HSE06 on r2SCAN geometries gives a hydroxyl's O at interstitial H (charge +1) in amorphous In-Ga-Zn-O (In:Ga:Zn = 5:1:6) (remark: such values missed their lab check; a learned potential made the glass; some sites aren't minima in HSE06; some sites include a lasting rearrangement of the glass) a ¹⁷O NMR quadrupolar coupling magnitude abs(C_Q), averaged over 30 sites of 5.34 MHz, a lower end of the range of ¹⁷O C_Q magnitudes across 30 sites of 3.18 MHz, an upper end of the range of ¹⁷O C_Q magnitudes across 30 sites of 7.05 MHz, a 1σ scatter of absolute ¹⁷O C_Q values over 30 sites of 1.13 MHz, a ¹⁷O C_Q magnitude (mean of the 11 sites with 2 In and 1 Zn neighbors) of 5.25 MHz and a ⟨abs(C_Q)⟩ of ¹⁷O over 7 sites bonded to 3 In of 5.57 MHz.
r2SCAN+rVV10 predicts that a surface O atom (bonded to C and Si, and to Al of the adsorbate; 0.9 Å below the adsorbate-free surface's top heavy atom) beside reacted AlCl3 (split into AlCl2 (on O) and CH3Cl (with CH3 from the slab, with no bond to the surface)) on α-cristobalite SiO2(101) with 4.9 OCH3 per nm² (coverage 0.61 per nm²) (remark: other products may be lower) has a bond distance R(O–C) of 1.47 angstrom, a bond distance R(O–Si) of 1.69 angstrom and an O(surface)-Al(adsorbate) bond distance of 1.95 angstrom.
B2GP-PLYP-D3(BJ)//ωB97X-D3(BJ) predicts that the gas-phase ion-pair formation e⁻ + ScCl2(OtBu) → ScCl(OtBu)⁺ + Cl⁻ + e⁻ (remark: not checked against measurements) has a 0 K thermochemical limit for the reaction of 7.95 eV.
r2SCAN + one-dimensional multiphonon theory with HSE06 coupling gives the point defect Cd_Ga in monoclinic gallia (on Ga bonded to 6 O at 2.00 Å on average, magnetization 2 μB per cell at charge +1 and 1 μB per cell at charge 0) (remark: the host also self-traps holes; such values missed their lab check badly, and real capture can be far faster) a σp(T = 300 K) for direct multiphonon capture of a hole at a defect of charge 0 of 1.7e-17 cm².
HISS predicts that Si_Al near the a-Al2O3/a-InGaZnO4 interface (0.9 Å into the amorphous Al2O3 from interface 1, at a site bonded to 4 O, Fermi level at the VBM of amorphous InGaZnO4, against Si and fcc Al) (remark: one site in one model; a hybrid's energy for a metal is a doubtful reference; not checked against measurements) has an E_f (q = +1) of -1.96 eV.
r2SCAN with semicore states gives a Zn atom (bonded to 4 O at 1.91 to 2.03 Å) in amorphous In-Ga-Zn-O (In:Ga:Zn = 1:2:1) (quenched, defect-free, sample ID 8) (remark: such values missed their lab check; a learned potential made the glass) a ⁶⁷Zn NMR quadrupolar coupling parameter C_Q of 32.6 MHz.
r2SCAN+rVV10 gives the reaction O(surface) + 2 HCl(g) → 2 Cl(surface) + H2O(g) on initially pristine α-MoO3(010) after substitution of 2 Cl for each of 0.8 O atoms per nm² (1.29 nm² supercell) (remark: not checked against measurements; a rebuilt layer, which a real surface needn't reach; the slab may be too thin) an avg. reaction energy, zero to current coverage of 0.54 eV.
DFT (r2SCAN) gives an O vacancy near the interface of amorphous HfO2 on amorphous SiO2 (0.3 Å into the amorphous SiO2 from interface 2, total charge +1, reaction: H in the O vacancy → the vacancy + H on a nearby anion) (remark: one path at one site in one model; not checked against measurements) an activation barrier in the forward direction of 2.35 eV.
DFT (PBEsol) gives one adsorbed F atom on an Ag(100) substrate (remark: the same calculation in r2SCAN+rVV10 missed its lab check on barriers) an activation energy for adatom hopping along the easiest direction of 0.129 eV.
HSE06 on r2SCAN geometries gives an In atom (bonded to 6 O; 3.05 Å from the defect) at an O vacancy (charge +2; the missing O was bonded to 4 Zn; nearest metals Zn at 1.7 Å, Zn at 2.4 Å, Zn at 2.7 Å, Zn at 2.9 Å and In at 3.1 Å) in amorphous In-Zn mixed oxide with a molar In-to-Zn ratio of 1:5 (remark: such values missed their lab check, which had only other elements; a learned potential made the glass; includes a lasting rearrangement of the glass) a ¹¹⁵In quadrupolar coupling constant C_Q of 124 MHz.
hybrid DFT (HSE06) predicts that polar o-ZrO2 co-doped on the cation sublattice with Ba (6.25%) and Nb (12.5%) (σ = 0, single SQS configuration, Zr26Nb4Ba2O64) (remark: not checked against measurements) has a K_VRH of 120 GPa and a Hill shear modulus, GH of 82 GPa.
PBE0-D3(BJ) on r2SCAN+rVV10 geometries predicts that the reaction Nb-O + H2 → Nb-H + H-O of one molecule with one Nb-O bond in amorphous Nb2O5 (at one 3.99 Å bond picked for a low transition state, with the attacked Nb bonded to 6 O, and the leaving O to 2 Nb at angles of 55° and 167° to the bond) (remark: barely checked against measurements; a learned potential made the glass; other bonds change too; probably about 0.2 eV too low, to judge by coupled cluster on molecules; the search is unsure in glasses with a metal; reducing the cations instead may be far more favourable; the attacked bond doesn't fully break) has an activation barrier ΔE‡ referenced to the molecule's most stable precursor state at the bond of 0.74 eV.